Simulation summary

1. amorphous-phase InGaZnO4, In atom (bonded to 6 O; 2.99 Å from the defect) at interstitial H (charge -1; as a hydroxyl; nearest metals Ga at 2.2 Å, Zn at 2.3 Å, Ga at 2.7 Å, Ga at 2.7 Å and In at 3.0 Å): LAK on r2SCAN geometries (remark: such values missed their lab check, which had only other elements; a learned potential made the glass; metals trap two of the electrons, and in HSE06 such forms are almost never as stable as charge +1) ¹¹⁵In quadrupolar coupling constant C_Q 327 MHz